Q: What does PBEsol ΔSCF on r²SCAN+rVV10 geometries give for a C atom (in CO; bonded to O, and to 2 Si and Ti of the surface) of reacted CoCp(CO)2 (split into C5H5Co (on Si and Ti), CO (on Ti) and CO (on Si and Ti)) on pristine C54 TiSi2(001) (θ = 0.64 nm⁻²) (remark: its lab check passed, but had no case like this; the thin slab distorts; the surface is metastable, as it has a lower form; other products may be lower)?
A: The C 1s BE (vs. E_F, one-point calibration to experiment) is 284.04 eV.

Task: estimate the r2SCAN result for an O vacancy holding one H in amorphous InGaZnO4 (charge 0, with H bonded to Ga at 1.56 Å, and 2.82 Å from the nearest O) (remark: a learned potential made the glass).
Answer: net charge on H by Bader partitioning -0.40 e

Task: estimate the r²SCAN-D4//ωB97X-D3(BJ) result for the gas-phase DI channel e⁻ + SOF3 → 2e⁻ + SOF2⁺ + F (remark: not checked against measurements).
Answer: reaction threshold energy from thermochemistry at 0 K 13.21 eV

Q: What does ωB97M-V//PBE0-D3(BJ) give for the gas-phase reaction Ir(acac)(cod) + H2 → IrH(cod) + Hacac (acac: acetylacetonato, cod: 1,5-cyclooctadiene) (remark: not checked against measurements)?
A: The ΔH_298K for the reaction is 192.4 kJ/mol, the ΔG (298 K, 1 bar) is 164 kJ/mol, the ΔG (500 K, 1 bar) is 144 kJ/mol and the ΔG (700 K, 1 bar) is 126 kJ/mol.

Q: What does BEEF-vdW on rescaled rev-vdW-DF2 geometries give for interstitial oxygen beneath the stepped Ru(10-15) surface (O in its lowest-energy position at 2.15–4.3 Å depth, 1.0 atoms nm⁻²) (remark: the same calculation in rev-vdW-DF2 missed its lab check on pure metals)?
A: The absorption energy (μ_O = E(H2O) − E(H2), gas-phase references, exothermic negative) is 3.38 eV and the energy difference ΔE with respect to O at the surface adsorption site is 4.06 eV.

Q: What does HSE06-D3(BJ)//r²SCAN+rVV10 give for the reaction O-H* + MoCl5 → O-MoCl4* + HCl at a full inhibitor layer of aniline (bound by aniline + OH* → C6H6N* + H2O; 2.7 per nm²) on amorphous TiO2 with 4.1 OH per nm² (1.46 nm² cell) (remark: not checked against measurements; from a constrained structure, not a true saddle; one patch of a glass that a learned potential made; the products lie above the transition state)?
A: The transition-state energy relative to the separated reactants is -0.83 eV and the ΔE_TS, inhibited minus uninhibited surface, each at its best site is 0.29 eV.

Task: estimate the RPBE on r²SCAN+rVV10 geometries result for one Pt atom on free-standing monolayer 1H-MoS2 with three empty S columns about one ring (remark: the same calculation in r2SCAN+rVV10 missed its lab check).
Answer: binding strength at the deepest site, measured from the isolated atom (positive if bound) 5.26 eV, transition-state energy relative to the isolated atom, for passage through the sheet -4.16 eV, most favourable site energy, adatom on the perfect sheet taken as zero -3.12 eV and energy relative to an adatom on the pristine sheet at the transition state for passing through -2.02 eV

Q: What does ωB97M-V/SMD//B3LYP-D4 give for the second intermediate in the aqueous cleavage of the Si-O bond of SiF3-OB(OH)2 (a cluster model of borosilicate glass) by HF (3 further explicit waters, etchant at 1 mol/L, associative path; at this point: adduct)?
A: The Wiberg index of the scissile Si–O bond to the leaving group is 0.57, the IAO partial charge of the central Si is 1.99 e and the net atomic charge of the leaving O from IAO population analysis is -0.86 e.

Q: What does B2GP-PLYP-D3(BJ)//ωB97X-D3(BJ) give for the gas-phase dissociative electron attachment e⁻ + CoCp(CO) → Co(CO) + Cp⁻ (remark: not checked against measurements)?
A: The reaction threshold energy from thermochemistry at 0 K is 2.24 eV.

Task: estimate the r²SCAN+rVV10 result for one Ti atom on free-standing monolayer h-BN with a six-atom hole (one ring) (where it lands).
Answer: electrons lost by Ti according to Bader charge analysis 1.43 e, m_Hirshfeld(Ti) 1.37 Bohr magnetons, total magnetisation 2 Bohr magnetons, nearest-neighbour Ti–N distance 2.06 Å and nearest-neighbour Ti–B distance 2.34 Å

Task: estimate the r²SCAN+rVV10 + SOC result for Cr on Mo's site beside O on S's site in free-standing monolayer 2H-MoS2 (remark: its spin or shape changed in this method; such values missed their lab check).
Answer: (+/0) charge transition level above the VBM -0.22 eV, donor ionization energy (+/0) 1.95 eV, ε(+1/0) − E_vac -6.34 eV, acceptor ionization energy (0/-) 1.47 eV, (0/-) charge transition level below the CBM 0.26 eV and ε(0/-1) − E_vac -4.65 eV

Task: estimate the r²SCAN-D4//ωB97X-D3(BJ) result for the gas-phase dissociative ionization e⁻ + Ga(OEt)3 → Ga(OEt)2 + OEt⁺ (rearranged) + 2 e⁻ (remark: not checked against measurements).
Answer: reaction threshold energy from thermochemistry at 0 K 9.89 eV